Calculated properties

Task: estimate the r²SCAN, from the optical spectrum result for FeCo4Ga (P3m1).
Answer: plasma energy of the free electrons 6.19 eV

Task: estimate the DFT-HSE06 result for Ca2FePdO6 (P21/c).
Answer: formation energy -1.71 eV/atom

Task: estimate the DFT-r2SCAN result for Ga2SiTe (P-4m2).
Answer: shear modulus 36 GPa and Young's modulus 90 GPa

Task: estimate the r²SCANh result for GeMoO4 (I41md).
Answer: density 6.26 g/cm³ and energy above competing phases 59 meV/atom

Q: What does r²SCAN+rVV10 give for ordered InSb0.75As0.25 (I-42m)?
A: The free path beyond which half of the heat is carried at 300 K by the Boltzmann equation in r2SCAN is 295.2 nm and the share of the heat-carrying phonons' scattering that is by four-phonon collisions at 300 K by the Boltzmann equation in r2SCAN is 19.0 %.

Q: What does DFT-r2SCAN give for Sr8Ni(211) surface (Fm-3m) (remark: perhaps lowered by a distortion)?
A: The surface energy is 0.39 J/m2.

Task: estimate the DFT-r2SCAN result for BaSn3(0001) surface (P63/mmc).
Answer: surface energy 0.35 J/m2

Task: estimate the G₀W₀@r²SCAN (with r²SCAN's spin-orbit coupling added) result for BaAs2P (C2/m).
Answer: theoretical least direct gap by G0W0 with spin-orbit coupling 1.57 eV and theoretical excess of the least direct gap over the band gap by G0W0 with spin-orbit coupling 0.47 eV

Q: What does DFT-HSE06 give for MgSn2O3 (Cmcm)?
A: The theoretical least direct gap is 1.92 eV.

Q: What does DFT-r2SCAN give for AlB2 (P6/mmm)?
A: The resistivity at 300 K is 4.0 μΩ cm.

Q: What does DFT-r2SCAN give for Hg3BeSe4 (I-42m)?
A: The bulk modulus is 56 GPa.

Task: estimate the r²SCAN+rVV10 result for ordered CdSe0.5S0.5(001) surface (I-42d).
Answer: surface energy 0.65 J/m2

Task: estimate the DFT-r2SCAN result for CrB-type ScSi.
Answer: width of the hyperbolic range of photon energy 0.42 eV, chroma C* 4, lightness L* 71, redness a* 0.00, yellowness b* -4 and least plasma energy over polarisations 2.37 eV

Q: What does DFT-r2SCAN give for In8BiAs7(311) surface (F-43m)?
A: The surface energy is 0.62 J/m2.

Task: estimate the DFT-r2SCAN result for CdZn4Se5 (I-4m2).
Answer: lattice thermal conductivity in its best direction at 300 K by the Boltzmann equation in r2SCAN 8.60 W/(m K)

Task: estimate the DFT-r2SCAN result for Fe5Ni (Cmmm).
Answer: width of the hyperbolic range of photon energy 0.00 eV, chroma C* 2, lightness L* 79, redness a* 0.00, yellowness b* 2 and least plasma energy over polarisations 6.13 eV